Simulation summary

With HSE, we obtain for Cd replacing Al (site 1 of 2) in CuAl3 in I4/mmm, tetragonal (substitution level 1/24) a substitutional energy of 0.5 eV.
With HSE, we obtain for Pb3Sc4O9 in R-3m, rhombohedral a ρ_calc of 7.019 g cm⁻³, an average nearest-neighbor distance of 2.157 angstrom, a unit-cell parameter a of 5.736 angstrom, a cell parameter along the c axis of 23.55 angstrom and an average distance between Pb and its 9 nearest neighbours of 2.848 angstrom.